Calculated properties

When Br₂ adsorbed on a bare TiSi₂ (C54) (001) slab (coverage 0.64 per nm², reacted: split into 2 × Br (on Ti), 1 Br-Br bond opened) is calculated with rev-vdW-DF2 (remark: the thin slab distorts; the surface is metastable, as it has a lower form), the length of the shortest adsorbate-to-surface Br-Ti bond is 2.42 Å.
We ran rev-vdW-DF2 on HBr adsorbed on the Si-terminated TiSi(210) surface (b < c < a) and found that its d(Br_ads–Ti_surf), shortest is 2.76 Å and its adsorbate Br–H bond length is 1.46 Å.
When HfBr₄ on an initially clean (100) surface of TiN (associative (non-dissociative) adsorption at 0.86 nm⁻²) is calculated with r²SCAN+rVV10, the length of the shortest adsorbate-to-surface Br-Ti bond is 2.76 Å, the length of the shortest adsorbate-to-surface Hf-N bond is 2.03 Å and the largest Δr(Br–Hf) upon adsorption is 0.156 Å.